{"compound": "ordered LiTa₀.₅Nb₀.₅O₃", "space_group": "C2, monoclinic", "method": "SevenNet-0 (machine-learned potential)", "lowest optical-branch frequency at the BZ center (negative for an imaginary mode) [1/cm]": 26.14}
{"compound": "wurtzite SiC", "system": "(0001) in-plane biaxial strain of -1.5%", "method": "rSCAN", "lowest optical-branch frequency at the BZ center (negative for an imaginary mode) [1/cm]": 271.4}
{"compound": "SiGe3", "space_group": "P-4m2", "method": "PBE", "lowest optical-branch frequency at the BZ center (negative for an imaginary mode) [1/cm]": 84.67}
{"compound": "ordered Zn₀.₅Hg₀.₅Se₀.₅Te₀.₅", "space_group": "R3m, rhombohedral", "method": "PBE+D3", "lowest optical-branch frequency at the BZ center (negative for an imaginary mode) [1/cm]": -45.46}
{"compound": "Hf5B4N", "space_group": "R-3m", "method": "MACE-MPA-0 (machine-learned potential)", "lowest optical-branch frequency at the BZ center (negative for an imaginary mode) [1/cm]": 60.64}
{"compound": "Ba8Pb2AsP", "space_group": "Amm2", "method": "MACE-MPA-0 (machine-learned potential)", "lowest optical-branch frequency at the BZ center (negative for an imaginary mode) [1/cm]": -35.16}
{"compound": "hcp Ag", "space_group": "P6₃/mmc, hexagonal", "system": "under uniaxial strain of -0.5% in the [0001] direction", "method": "LDA", "lowest optical-branch frequency at the BZ center (negative for an imaginary mode) [1/cm]": 77.19}
{"compound": "MgZn2S3", "space_group": "P3m1", "system": "+3% biaxial strain in the (0001) plane, other dimensions held", "method": "PET-OMAD-S+D3(BJ) (machine-learned potential)", "lowest optical-branch frequency at the BZ center (negative for an imaginary mode) [1/cm]": 61.35}
{"compound": "HfWN2", "space_group": "P-6", "method": "SevenNet-l3i5 (machine-learned potential)", "lowest optical-branch frequency at the BZ center (negative for an imaginary mode) [1/cm]": 67.69}
{"compound": "ScAlN2", "space_group": "R-3m", "system": "+3% uniaxial strain along [11-20], other dimensions held", "method": "r2SCAN", "lowest optical-branch frequency at the BZ center (negative for an imaginary mode) [1/cm]": 196.2}
{"compound": "AgNa₃O", "space_group": "Pm3̄m, cubic", "system": "(001) in-plane biaxial strain of -2.4%", "method": "MACE-MPA-0 (machine-learned potential)", "lowest optical-branch frequency at the BZ center (negative for an imaginary mode) [1/cm]": 78.58}
{"compound": "fluorite-type CoSi₂", "system": "(001) in-plane biaxial strain of -1%", "method": "PBEsol", "lowest optical-branch frequency at the BZ center (negative for an imaginary mode) [1/cm]": 331.3}
{"compound": "Cd5HgS3Se3", "space_group": "Cm", "method": "MACE-MPA-0 (machine-learned potential)", "lowest optical-branch frequency at the BZ center (negative for an imaginary mode) [1/cm]": 22.82}
{"compound": "ordered W₀.₅Mo₀.₅SSe", "space_group": "P3m1, trigonal", "system": "(0001) in-plane biaxial strain of -3%", "method": "PBE+D3(BJ)", "lowest optical-branch frequency at the BZ center (negative for an imaginary mode) [1/cm]": 32.80, "average electronic part of the relative permittivity": 13.13, "long-wavelength refractive index n∞ averaged over polarisation directions": 3.623}
{"compound": "vacancy-ordered double perovskite Cs₂TeCl₆", "system": "(001) in-plane biaxial strain of -1%", "method": "r2SCAN", "lowest optical-branch frequency at the BZ center (negative for an imaginary mode) [1/cm]": 46.33, "average electronic part of the relative permittivity": 3.154, "long-wavelength refractive index n∞ averaged over polarisation directions": 1.776, "optical birefringence (extraordinary minus ordinary)": 0.000}
{"compound": "Zn₆MgO₇", "space_group": "C2/m, monoclinic", "method": "rigid-ion Morse (force field)", "lowest optical-branch frequency at the BZ center (negative for an imaginary mode) [1/cm]": 143.2}
{"compound": "Al3AsSb2", "space_group": "P3m1", "method": "PET-OMAD-S (machine-learned potential)", "lowest optical-branch frequency at the BZ center (negative for an imaginary mode) [1/cm]": 44.47}
{"compound": "Mo₂WNbSe₈", "space_group": "Pmm2, orthorhombic", "method": "GFN1-xTB (tight binding)", "lowest optical-branch frequency at the BZ center (negative for an imaginary mode) [1/cm]": 15.77}
{"compound": "SnTiSSe₃", "system": "two-dimensional (2D) nanosheet", "method": "PET-OMAD-S (machine-learned potential)", "lowest optical-branch frequency at the BZ center (negative for an imaginary mode) [1/cm]": 50.94}
{"compound": "half-Heusler LuPtBi", "space_group": "F-43m", "method": "RPBE", "lowest optical-branch frequency at the BZ center (negative for an imaginary mode) [1/cm]": 106.5}
{"compound": "Ni₂FeCo", "space_group": "P4mm, tetragonal", "method": "MEAM (force field)", "lowest optical-branch frequency at the BZ center (negative for an imaginary mode) [1/cm]": 116.5}
{"compound": "Sc2ZnGeO6", "space_group": "P-6m2", "method": "MACE-MPA-0 (machine-learned potential)", "lowest optical-branch frequency at the BZ center (negative for an imaginary mode) [1/cm]": -42.90}
{"compound": "WS₃", "space_group": "Pm3̄m, cubic", "system": "(001) in-plane biaxial strain of +1.5%", "method": "SevenNet-0 (machine-learned potential)", "lowest optical-branch frequency at the BZ center (negative for an imaginary mode) [1/cm]": -189.8}
{"compound": "hexagonal-diamond Ge", "space_group": "P6₃/mmc, hexagonal", "system": "+2.4% biaxial strain parallel to (0001), zero out-of-plane strain", "method": "PBEsol", "lowest optical-branch frequency at the BZ center (negative for an imaginary mode) [1/cm]": 52.02}
{"compound": "PbAgGd", "space_group": "P6₃/mmc, hexagonal", "method": "SevenNet-l3i5 (machine-learned potential)", "lowest optical-branch frequency at the BZ center (negative for an imaginary mode) [1/cm]": -71.28}
{"compound": "Au₄NF", "space_group": "P4̄3m, cubic", "system": "under an applied pressure of 10 GPa", "method": "PBEsol", "lowest optical-branch frequency at the BZ center (negative for an imaginary mode) [1/cm]": 16.50}
{"compound": "ordered ZnS₀.₅Se₀.₅", "space_group": "P3m1, trigonal", "system": "(0001) in-plane biaxial strain of +1.5%", "method": "PBE", "lowest optical-branch frequency at the BZ center (negative for an imaginary mode) [1/cm]": 62.88, "average electronic part of the relative permittivity": 6.530, "long-wavelength refractive index n∞ averaged over polarisation directions": 2.555}
{"compound": "GeSi2O6", "space_group": "C2", "system": "+3% uniaxial strain along [100]", "method": "r2SCAN", "lowest optical-branch frequency at the BZ center (negative for an imaginary mode) [1/cm]": 118.8}
{"compound": "beta-Ge3N4", "space_group": "P63/m", "system": "+1.5% biaxial strain in the (0001) plane, other dimensions held", "method": "PBEsol", "lowest optical-branch frequency at the BZ center (negative for an imaginary mode) [1/cm]": 105.3, "average electronic part of the relative permittivity": 5.338}
{"compound": "hexagonal CrSi₂", "system": "under an applied pressure of 3 GPa", "method": "r2SCAN", "lowest optical-branch frequency at the BZ center (negative for an imaginary mode) [1/cm]": 212.1}
{"compound": "PbMgSSe", "space_group": "R3m, rhombohedral", "system": "(112̄0) in-plane biaxial strain of -2.4%", "method": "PBE", "lowest optical-branch frequency at the BZ center (negative for an imaginary mode) [1/cm]": 67.41}
{"compound": "Na3TaSe4", "space_group": "I-43m", "method": "PET-OMat-S (machine-learned potential)", "lowest optical-branch frequency at the BZ center (negative for an imaginary mode) [1/cm]": 46.11}